1. BeP₂ [P2₁/c, no. 14], +1% biaxial (010) strain at constant perpendicular cell length: DFT-r2SCAN hole conductivity effective mass (directional harmonic mean) 0.437 m₀, strain energy 2.086 meV/atom, ⟨σ∥⟩ (tension positive) 2.083 GPa
2. PbSrBiSbO₆ [F-43m, no. 216]: DFT-r2SCAN hole conductivity effective mass (directional harmonic mean) 0.631 m₀